compound	symmetry	system	method	result
In5PAs4	I-4m2	-1.2% biaxial strain in the (001) plane	SevenNet-l3i5+D3(BJ) (machine-learned potential)	ΔE vs. the undeformed cell 1.822 meV atom⁻¹; ⟨σ∥⟩ (tension positive) -0.883 GPa
Mg2AgGaTe4	I-42m	+1.5% uniaxial strain along [001]	r²SCAN	ΔE vs. the undeformed cell 0.583 meV atom⁻¹; axial stress under uniaxial loading (tensile positive) 0.395 GPa
Ba2ZnSeO6	Fm-3m	+1.2% biaxial strain in the (001) plane	r2SCAN+D3(BJ)	ΔE vs. the undeformed cell 1.152 meV atom⁻¹; ⟨σ∥⟩ (tension positive) 1.157 GPa
monoclinic Si2S3O	C2, no. 5	under biaxial strain of +3% in the (010) plane, other dimensions fixed	r²SCAN	ΔE vs. the undeformed cell 10.80 meV atom⁻¹; ⟨σ∥⟩ (tension positive) 2.641 GPa
hexagonal Ti3Ir2NiAl3	P-62m, no. 189	ε_biax = +3% in the (0001) plane	MACE-MPA-0 (machine-learned potential)	ΔE vs. the undeformed cell 18.49 meV atom⁻¹; ⟨σ∥⟩ (tension positive) 6.532 GPa
rhombohedral Hg4Se3Te	R3m, no. 160	ε_biax = -1.2% in the (11-20) plane	HSE	ΔE vs. the undeformed cell 2.095 meV atom⁻¹; ⟨σ∥⟩ (tension positive) -0.930 GPa
tetragonal InGa2AlSb4	P-42m, no. 111	under biaxial strain of +2% in the (001) plane, other dimensions fixed	optB88-vdW	ΔE vs. the undeformed cell 7.222 meV atom⁻¹; ⟨σ∥⟩ (tension positive) 1.738 GPa
rhombohedral CaMnSi2O6	R-3, no. 148	-1% axial strain in the [11-20] direction	rigid-ion Morse (force field)	ΔE vs. the undeformed cell 0.504 meV atom⁻¹; axial stress under uniaxial loading (tensile positive) -1.288 GPa
orthorhombic BaO2	Cmcm, no. 63	-3.6% axial strain in the [010] direction	GAM	ΔE vs. the undeformed cell 0.792 meV atom⁻¹; axial stress under uniaxial loading (tensile positive) -0.188 GPa
monoclinic InSe	C2/m, no. 12	shear strain of +2.25% between the [010] and [100] directions	r2SCAN+D3(BJ)	ΔE vs. the undeformed cell 1.048 meV atom⁻¹; σ_shear 0.553 GPa
rhombohedral Cd5SSeTe3	R3m, no. 160	-1.6% axial strain in the [0001] direction	Stillinger-Weber (force field)	ΔE vs. the undeformed cell 1.783 meV atom⁻¹; axial stress under uniaxial loading (tensile positive) -1.157 GPa
Pd	Fm-3m	-1.5% biaxial strain in the (111) plane	GFN1-xTB (tight binding)	ΔE vs. the undeformed cell 1.529 meV atom⁻¹; ⟨σ∥⟩ (tension positive) -1.763 GPa
orthorhombic Ta2Nb2AsN3	Pmm2, no. 25	ε_biax = +1.6% in the (001) plane	r²SCAN	ΔE vs. the undeformed cell 11.30 meV atom⁻¹; ⟨σ∥⟩ (tension positive) 8.901 GPa
Si3GeC6	Cm	-0.75% biaxial strain in the (100) plane	PET-MAD-S 1.6 (machine-learned potential)	ΔE vs. the undeformed cell 1.841 meV atom⁻¹; ⟨σ∥⟩ (tension positive) -4.012 GPa
Sr3Sc2O6	I4/mmm	+2.4% biaxial strain in the (001) plane, other dimensions held	vdW-DF3-opt1	ΔE vs. the undeformed cell 13.80 meV atom⁻¹; ⟨σ∥⟩ (tension positive) 6.119 GPa
Bi3InS6	R3m	+1.5% biaxial strain in the (0001) plane	r2SCAN+D3(BJ)	ΔE vs. the undeformed cell 3.856 meV atom⁻¹; ⟨σ∥⟩ (tension positive) 1.617 GPa